Computed values

We ran rev-vdW-DF2 on H2O* + O* → 2 OH* on the Rh(111) surface (remark: not checked against measurements) and found that its surface reaction energy ΔE, each adsorbate in its own cell is 0.26 eV.

When splitting of chemisorbed MoI3 into adsorbed MoI2 and an iodine adatom on Si-terminated Mo3Si(110) is calculated with rev-vdW-DF2 (remark: this method puts whole depositions too far uphill), the surface reaction energy ΔE, each adsorbate in its own cell is 0.12 eV.

When the transformation of surface-bound Ta(NH)Br3 into surface-bound Ta(HBr)NBr2 on the nitrogen-terminated (10-11) face of epsilon-TaN is calculated with r2SCAN+rVV10//rev-vdW-DF2 (remark: this method puts whole depositions too far uphill), the surface reaction energy ΔE, each adsorbate in its own cell is 1.75 eV.

When Mo(NH)Cl* → MoCl* + NH* on the Mo/N-terminated β-Mo2N(001) surface is calculated with rev-vdW-DF2 (remark: this method puts whole depositions too far uphill), the surface reaction energy ΔE, each adsorbate in its own cell is 0.52 eV.

We ran optB88-vdW//r2SCAN+rVV10 on the reaction O-H* + Hf(NEtMe)4 → O-Hf(NEtMe)3* + HNEtMe (Hf(NEtMe)4 = tetrakis(ethylmethylamido)hafnium) at a full inhibitor layer of (dimethylamino)trimethylsilane (bound by SiMe3(NMe2) + H* → SiC3H9* + C2H7N; 2.5 per nm²) on amorphous HfO2 with 6.7×10¹⁴ OH/cm² (A = 1.19 nm² per cell) (remark: not checked against measurements; a surface atom is drawn up, over an unknown barrier; one patch of a glass that a learned potential made; other bonds change too) and found that its overall energy change of reaction from isolated reactants to isolated products is 0.31 eV.

We ran RPBE//r2SCAN+rVV10 on the etch step *Ru + *F → RuF(g) (the Ru is an adatom, and takes F from the terrace) on Ru(0001) with 1.0×10¹⁴ F/cm² on its terrace (surface area of 1.01 nm² per cell) (remark: not checked against measurements; its electronic state is in doubt) and found that its E_rxn to the adsorbed product state is 0.11 eV and its energy of reaction forming the adsorbed product, lowest-energy structure found is -0.98 eV.

When N(CH3)2 ligand loss from Al(N(CH3)2)F* to give AlF* and N(CH3)2* on the Al-terminated (110) surface of Al3Ta is calculated with rev-vdW-DF2 (remark: this method puts whole depositions too far uphill), the surface reaction energy ΔE, each adsorbate in its own cell is 0.65 eV.

When the reaction Si-C + NH3 → Si-NH2 + H-C of one molecule with one Si-C bond in a-SiCN:H with 21 at.% H (modeled as Si46N32C26H28) (a single typical 1.9 Å bond between the attacked Si (bound to 2 N, 2 C) and the leaving C (bound to 2 H, 2 Si, angles to the bond 107°, 110°, 112°)) is calculated with r2SCAN+rVV10 (remark: this method missed its lab check on reaction energies; the glass is a bond-switching model; this glass's gap and easiest reactions may be those of defects), the reaction energy ΔE referenced to the isolated molecule and the bare glass, negative if favorable is 0.43 eV.

When the elementary step NH* + O* → OH* + N* on RhAl(110) with mixed Al/Rh termination is calculated with RPBE//rev-vdW-DF2 (remark: not checked against measurements), the surface reaction energy ΔE, each adsorbate in its own cell is 1.09 eV.

When the reaction Ru(dmbd)(CO)2* + H2 → Ru(dmbd)(CO)(H2)* + CO (with the co-reactant's H-H bond parted) on amorphous Si3N4 with 4.3 NH2 and 4.3 NH per nm², carrying the product of Ru(dmbd)(CO)3 → Ru(dmbd)(CO)2* + CO (A = 1.16 nm² per cell) is calculated with optB88-vdW//r2SCAN+rVV10 (remark: not checked against measurements; its edge-sharing tetrahedra may be unusually reactive; one patch of a glass that a learned potential made; the slab has a lower form), the ΔE, separated reactants → adsorbed products is 1.34 eV, the overall energy change of reaction from isolated reactants to isolated products is 1.41 eV and the energy required to desorb the gaseous product is 0.07 eV.

We ran r2SCAN+rVV10 on the reaction [C5H9O2]* + MoO2Cl2 → Cl* + [C5H9O2]MoO2Cl at a full inhibitor layer of pivalic acid (bound by tBuCOOH + OH* → C5H9O2* + H2O; 3.6 per nm²), less one molecule per cell, on amorphous Al2O3 with 7.2×10¹⁴ OH/cm² (A = 1.11 nm² per cell) (remark: not checked against measurements; one patch of a glass that a learned potential made; the slab has a lower form) and found that its overall energy change of reaction from isolated reactants to isolated products is 1.20 eV.

We ran r2SCAN+rVV10//rev-vdW-DF2 on the reaction Ti(N(CH3)2)Cl2* → TiCl2* + N(CH3)2* on Si-terminated C54-TiSi2(111) (remark: this method puts whole depositions too far uphill) and found that its surface reaction energy ΔE, each adsorbate in its own cell is 0.11 eV.

When Al(N(CH3)2)* → Al* + N(CH3)2* on the Mo(111) surface is calculated with RPBE//rev-vdW-DF2 (remark: this method puts whole depositions too far uphill), the surface reaction energy ΔE, each adsorbate in its own cell is 0.16 eV.

We ran rev-vdW-DF2 on the reaction CoI2* → CoI* + I* on Al/Co-terminated CoAl(110) (remark: this method puts whole depositions too far uphill; the program warned about an electronic state) and found that its surface reaction energy ΔE, each adsorbate in its own cell is -0.15 eV.

We ran r2SCAN+rVV10//rev-vdW-DF2 on the reaction Al(C2H5)* + H* → Al* + C2H6* on Al-terminated θ-CuAl2(001) (remark: this method puts whole depositions too far uphill) and found that its surface reaction energy ΔE, each adsorbate in its own cell is -0.41 eV.

We ran PBE0-D3(BJ) on r2SCAN+rVV10 geometries on the reaction S-S + HF → S-F + H-S of one molecule with one S-S bond in non-crystalline GeS2 (at one 2.05 Å bond picked as typical, with the attacked S bonded to 1 S and 1 Ge, and the leaving S to 2 S at an angle of 107° to the bond) (remark: the same calculation in r2SCAN+rVV10 missed its lab check on reaction energies; a learned potential made the glass) and found that its reaction energy ΔE referenced to the isolated molecule and the bare glass, negative if favorable is 1.42 eV.